tetragonal SnSrO3; PBE+rVV10L (remark: doubtful: it includes the strain energy of another functional's geometry); energy relative to the Pm-3m structure: -37.65 meV/atom
ZrSrO3 (space group #38); SevenNet-l3i5+D3(BJ) (machine-learned potential); energy relative to the Pm-3m structure: -4.07 meV/atom